DFT results

A Se dopant on an O site (next to 2 Si) in hexagonal Bi₂Si₃O₉ [P6₃/m] (1 in 18) was studied in MACE-MPA-0 (machine-learned potential), where its substitution energy equals 4.78 eV.

N substituting for C (next to 2 Ti and 4 Zr) in ZrTi2C3 [I4/mmm] (1 in 15) was studied in HSE06, where its substitution energy equals -2.46 eV.

A Co dopant on a Ge site in orthorhombic magnesium germanium nitride (1 in 8) was studied in SevenNet-l3i5 (machine-learned potential), where its substitution energy equals 3.21 eV.

An Al dopant on a Ga site in V₂GaC MAX phase (1 in 8) was studied in r2SCAN+SOC, where its substitution energy equals 0.02 eV.

Within PBEsol, a Si dopant on an Al site in hexagonal YPd₂Al [P6₃/mmc] (1 in 8) is found to have a substitution energy of 0.06 eV.

Within MACE-MPA-0 (machine-learned potential), In substituting for Al in RuCu3Al4 [P4/mmm] (1 in 16) is found to have a substitution energy of 1.26 eV.

Within MACE-MPA-0 (machine-learned potential), an O dopant on a Cl site in monoclinic K₄HClBr₂ [P2/m] (1 in 4) is found to have a substitution energy of 1.31 eV.

O substituting for N (site 1 of 3) in SrMg2CrN4 [Pmn21] (1 in 16) was studied in r2SCAN+rVV10, where its substitution energy equals -2.83 eV.

Within HSE06, a Pb dopant on a Sn site in tetragonal BaIn₂Ir₄Sn₄ [I4̄2m] (1 in 12) (remark: doubtful: it includes the strain energy of another functional's geometry) is found to have a substitution energy of 0.76 eV.

Within r2SCAN+rVV10+SOC, a W dopant on a Ta site in trigonal Ti₃Ta₂NbRu₆ [P3̄m1] (1 in 8) is found to have a substitution energy of 1.63 eV.

An Au dopant on a Pd site (site 2 of 3) in tetragonal Ba₂Pd₄ZnAs₃ [P4̄m2] (1 in 16) was studied in r2SCAN-L (remark: doubtful: it includes the strain energy of another functional's geometry), where its substitution energy equals 0.43 eV.

A Cu dopant on a Fe site in orthorhombic FeB₄O₇ [Cmcm] (1 in 4) was studied in r2SCAN, where its substitution energy equals 0.77 eV.

Within WC, an Au dopant on a Cu site in tetragonal Zr₂CuS₄ [I4₁/amd] (1 in 4) (remark: doubtful: it includes the strain energy of another functional's geometry) is found to have a substitution energy of 1.05 eV.

In substituting for Ga in Ga4GeSb2Te [I-42m] (1 in 16) was studied in optB88-vdW (remark: doubtful: it includes the strain energy of another functional's geometry), where its substitution energy equals 0.21 eV.

Within MACE-MPA-0 (machine-learned potential), Sc substituting for Pt in half-Heusler TiPtGe [F-43m] (1 in 8) is found to have a substitution energy of 4.39 eV.

Within PET-MAD-S 1.6 (machine-learned potential), a Sn dopant on a Ru site in B2 ruthenium monoaluminide (1 in 16) is found to have a substitution energy of 1.32 eV.